First-principles data

r²SCAN shifted to the HSE06 gap run on InAcLi2O4 [I-42m] finished: n⊥c (λ = 589 nm) = 1.94, index of refraction along c at a wavelength of 589 nm = 1.99
r²SCAN+rVV10 shifted to the HSE06 gap run on CdMgCs2Br6 [R-3m] finished: n⊥c (λ = 589 nm) = 1.87, index of refraction along c at a wavelength of 589 nm = 1.88
r²SCAN shifted to the HSE06 gap run on ScVRh2Sb2 [Pmn21] finished: n (E ∥ a, λ = 589 nm) = 5.47, n (E ∥ b, λ = 589 nm) = 5.35, index of refraction along c at a wavelength of 589 nm = 5.42
r²SCAN shifted to the HSE06 gap run on IrLi2Cl6 [Pnnm] finished: n (E ∥ a, λ = 589 nm) = 1.47, n (E ∥ b, λ = 589 nm) = 1.96, index of refraction along c at a wavelength of 589 nm = 2.07